{"compound": "AlGaP2", "space_group": "R3m", "system": "Al monovacancy (V_Al)", "method": "r2SCAN with HSE06 band edges", "spectral width of the emission at T = 300 K (e⁻ capture, initial q = +3) [eV]": 0.25}